First-principles data

La(Zr) in monoclinic ZrO₂ (charge 0, spin 1/2, about C1 symmetry, nucleus: Zr with 7 O at 2.04 to 2.26 Å, 3.18 Å from the atom with the most spin) was studied in DD-PBE0 on HSE06 geometries (remark: a lower, rearranged state exists; the isotropic part lacks core polarization), where its axial ⁹¹Zr hyperfine coupling b (A∥ = a + 2b) equals 0.14 MHz.